First-principles data

At the RPBE at r²SCAN's lattice level, substitutional P on the Se site in zinc-blende ZnSe (T_d configuration in charge state -1) shows a ⟨d(P–Zn)⟩ (defect P, 4 neighbors, 64-site cell, 1 k-point) of 2.286 Å. According to HSE06 at r²SCAN's lattice, P on S's site in zinc-blende ZnS [F-43m] (charge -1, Td symmetry) has a ⟨d(P–Zn)⟩ (defect P, 4 neighbors, 64-site cell, 1 k-point) of 2.268 Å.